At the r2SCAN level, an In atom (bonded to 4 O and 1 H; to 4 O without the defect; 1.97 Å from the defect) at interstitial H (charge -1; as H on metal; nearest metals Ga at 1.7 Å, In at 2.0 Å, In at 2.7 Å, Ga at 3.1 Å and Ga at 3.1 Å) in a-InGaZnO4 (cooling rate 270 K/ps) (remark: such values missed their lab check, which had only other elements; a learned potential made the glass; usually not the lowest form at this charge) shows a quadrupole coupling C_Q of ¹¹⁵In of -86 MHz and a field-gradient asymmetry η of 0.69.
At the r²SCAN ΔSCF on r²SCAN+rVV10 geometries level, an N atom (in N2O; bonded to N, and to C of the surface) of reacted N2O (turned into CH3N2O (with CH3 from the slab, on Si)) on low-cristobalite SiO2(101) with surface Si–CH3 species at an areal density of 4.9 nm⁻² (coverage 0.61 × 10¹⁴ cm⁻²) (remark: not checked against measurements; other products may be lower) shows an initial-state part of the N 1s shift (relative to N bonded to N in gaseous N2O) of -0.76 eV.
According to HSE06 (partly with r²SCAN force constants) + T-matrix and Boltzmann transport, Pb_Si in 3C-SiC (charge state 0, 1×10²⁰ defects per cm³) (remark: the same calculation in r2SCAN missed its lab check; from a small supercell, whose images affect the defect strongly) has a mean phonon-defect scattering rate (2 THz) of 6.3 ns⁻¹, a mean phonon-defect scattering rate (3 THz) of 280 ns⁻¹, a mean phonon-defect scattering rate (4 THz) of 390 ns⁻¹, a mean phonon-defect scattering rate (6 THz) of 67 ns⁻¹, a mean phonon-defect scattering rate (8 THz) of 62 ns⁻¹ and a mean phonon-defect scattering rate (12 THz) of 68 ns⁻¹.
According to transition-state theory on r²SCAN+rVV10, the reaction O-H* + MoO2Cl2 → O-MoO2Cl* + HCl at a full inhibitor layer of benzenethiol (bound by PhSH + OH* → C6H5S* + H2O; 2.7 per nm²), less one molecule per cell, on amorphous Al2O3 film surface with an areal OH density of 7.2/nm² (surface cell area 1.11 nm², p = 10 Pa) (remark: not checked against measurements; one patch of a glass that a learned potential made; the slab has a lower form; with estimated vibrations) has a log10 of the prefactor of the reaction from the adsorbed state in s⁻¹ (400 °C) of 13.2 and a log10 of the rate constant of the reaction from the adsorbed state in s⁻¹ (400 °C) of 3.8.
At the r²SCAN+rVV10 level, a single Cu adatom on Ru(0001) under 3% of biaxial tension shows a distance to the nearest Ru atom (at the easiest hop's saddle) of 2.43 Å, a height above the clean surface's outermost atom (at the easiest hop's saddle) of 1.91 Å, a Bader charge (at the easiest hop's saddle) of 0.04 e and a magnitude of its Hirshfeld spin moment (at the easiest hop's saddle) of 0.00 μB.
At the HSE06 on r²SCAN+rVV10 geometries level, a vacancy of O at the 180° domain wall on (110) in polar orthorhombic (Pca21) HfO2 (with the tetragonal pattern reversed and the polar layers in register, charge +2, defect at (0.25, 0.75, 0.25) of the non-polar parent's cell, 3-fold O site, one defect per 73 Å² of wall, wall moving with oxygen crossing the cation plane) (remark: not checked against measurements; depends on the cell's width) shows a barrier for the same area of wall without the defect of 0.308 eV.
At the RPBE//rev-vdW-DF2 level, the reaction CHCHCHCHCC* + O* → CCHCHCHCC* + OH* on Mo(111) shows an activation barrier from the separately adsorbed reactants of 0.64 eV.
According to PBEsol ΔSCF on r²SCAN+rVV10 geometries, a C atom (in C5H9O2; bonded to 3 H and C; one of 2 alike) of reacted acetylacetone (enol) (turned into C5H9O2 (with H from the slab, on Si)) on fully H-covered Si(111) (one terminal H per top Si) (coverage 0.87 × 10¹⁴ cm⁻²) (remark: other products may be lower) has a core-level C 1s binding energy (from the vacuum level of the adsorbate-free surface, calibrated to one measured line) of 289.36 eV.